DFT results

hydroxylated m-HfO2(-111) slab with 2.3 singly coordinated and 2.3 bridge-bonded OH groups per nm² of surface, Hf atom (bonded to 4 I, and to O of the surface) of intact adsorbed HfI4, coverage 0.76 per nm²
functional: PBEsol ΔSCF on r2SCAN+rVV10 geometries
remark: not checked against measurements; at best metastable, as a reacted form is lower; a bond of the surface opens; less sure for a transition metal in a compound
E_B(Hf 4f7/2) − E_B(Hf 4f7/2 of Hf bonded to 4 I in gas-phase HfI4): -1.21 eV

the Σ17 (334)[1-10] symmetric tilt grain boundary in fcc Ir
functional: LAK + Landauer transport
remark: the same calculation in r2SCAN missed its lab check
resistance–area product (RA): 0.457 fΩ m²
mean probability of electron backscattering at the interface: 46.3 %
Landauer conductance per unit cross-sectional area: 1.013 ×10¹⁵ S/m²

bare Ru(0001), reaction [C5H14NSi]* + SiH2(NEt2)2 → NEt2* + [C5H14NSi]SiH2(NEt2)* (SiH2(NEt2)2 = bis(diethylamino)silane) at a full inhibitor layer of (dimethylamino)trimethylsilane (bound by SiMe3(NMe2) → SiC5H14N* + ½ H2; 1.9 per nm²), 1.57 nm² cell, gas at 10 Pa
functional: transition-state theory on optB88-vdW//r2SCAN+rVV10
remark: not checked against measurements; from a constrained structure, not a true saddle; with estimated vibrations
base-10 logarithm of the unimolecular rate constant from the adsorbed state in s⁻¹ at 250 °C: -20.1

a regular Ga-O bond near the interface of amorphous HfO2 on amorphous InGaZnO4, 1.4 Å into the amorphous InGaZnO4 from interface 1, total charge 0, reaction: among the atoms of Ga-O + HF, a step that breaks Ga-O, In-O, In-O, In-O, In-F, In-O, In-O, Zn-O, Zn-O, O-Hf, O-Hf and Hf-O and forms Ga-F, Ga-O, Ga-O, Ga-O, In-O, In-O, In-O, In-O, Zn-O, O-Hf, Hf-O, Hf-O and Hf-H
functional: HISS + transition-state theory with a kT/h prefactor
remark: one path at one site in one model; a more direct path may be much lower; may include a change elsewhere in the stack; not checked against measurements
lg(k_f/s⁻¹), ZPE-corrected, at 125 °C: -4.5
lg(k_f/s⁻¹), ZPE-corrected, at 400 °C: 2.8